DFT results

We ran HSE06-D3(BJ)//r2SCAN+rVV10 on the reaction La-O-H* + SiH(NMe2)3 → La-O-SiH(NMe2)2* + HNMe2 (next cycle's ligand exchange; following O-H* + LaCp3 → O-La(C5H5)2* + CpH and then O-La(C5H5)2* + H2O → O-La(C5H5)(OH)* + CpH and then O-La(C5H5)(OH)* + H2O → O-La(OH)2* + CpH; the grafted La is bonded to two O and two OH of the surface) on α-cristobalite SiO2(101) with 4.9 single silanols per nm² (1.63 nm² cell) (remark: not checked against measurements; the reference surface relaxed to a lower form; the starting fragment isn't quite the equation's) and found that its energy of adsorption of the unreacted species (exothermic taken as negative) is -1.44 eV and its overall reaction energy ΔE (isolated reactants → isolated products) is -0.96 eV.